Calculated properties

Nb-Mn-Ga compound NbMnGa (I4mm) by DFT (PBEsol) => elastic stiffness c12 122.4 GPa, elastic stiffness c13 158.7 GPa, elastic stiffness c33 231.0 GPa, elastic stiffness c44 41.04 GPa, largest local magnetic moment (spin contribution) 0.189 Bohr magnetons, Poisson's ratio from the Hill-averaged bulk and shear moduli 0.369
CrMn2Pt (P4/mmm) by DFT (PBEsol) (remark: doubtful) => elastic stiffness c12 122.4 GPa, elastic stiffness c13 127.5 GPa, elastic stiffness c33 329.1 GPa, elastic stiffness c44 181.6 GPa, largest local magnetic moment (spin contribution) 2.059 Bohr magnetons, Poisson's ratio from the Hill-averaged bulk and shear moduli 0.201
MnCo2In (Fm-3m) by DFT (PBEsol) => elastic stiffness c12 157.8 GPa, elastic stiffness c44 112.0 GPa, largest local magnetic moment (spin contribution) 2.886 Bohr magnetons, Poisson's ratio from the Hill-averaged bulk and shear moduli 0.327, speed of sound (longitudinal, polycrystalline) 5.425 km/s, vt (polycrystal) 2.749 km/s
Pd-Ni-Tl compound PdNi2Tl (P4/mmm) by DFT (PBEsol) => elastic stiffness c12 142.5 GPa, elastic stiffness c13 146.5 GPa, elastic stiffness c33 183.0 GPa, elastic stiffness c44 81.42 GPa, largest local magnetic moment (spin contribution) 0.289 Bohr magnetons, Poisson's ratio from the Hill-averaged bulk and shear moduli 0.356
LiMgPdSn-type CoCrFeGa by DFT (PBEsol) => elastic stiffness c12 209.0 GPa, elastic stiffness c44 125.9 GPa, largest local magnetic moment (spin contribution) 1.444 Bohr magnetons, Poisson's ratio from the Hill-averaged bulk and shear moduli 0.371
Ti-Ta-Mn-Ir compound TiTaMnIr (F-43m) by DFT (PBEsol) => elastic stiffness c12 231.5 GPa, elastic stiffness c44 85.20 GPa, largest local magnetic moment (spin contribution) 0.234 Bohr magnetons, Poisson's ratio from the Hill-averaged bulk and shear moduli 0.401, speed of sound (longitudinal, polycrystalline) 4.818 km/s, vt (polycrystal) 1.961 km/s
Hf-Ti-Al compound Hf2TiAl (Fm-3m) by DFT (PBEsol) => elastic stiffness c12 108.2 GPa, elastic stiffness c44 65.01 GPa, largest local magnetic moment (spin contribution) 1.139 Bohr magnetons, Poisson's ratio from the Hill-averaged bulk and shear moduli 0.388
Mn-Rh-Pt-Zn compound MnRhPtZn (F-43m) by DFT (PBEsol) => elastic stiffness c12 173.5 GPa, elastic stiffness c44 125.4 GPa, largest local magnetic moment (spin contribution) 3.510 Bohr magnetons, Poisson's ratio from the Hill-averaged bulk and shear moduli 0.319, speed of sound (longitudinal, polycrystalline) 4.974 km/s, vt (polycrystal) 2.564 km/s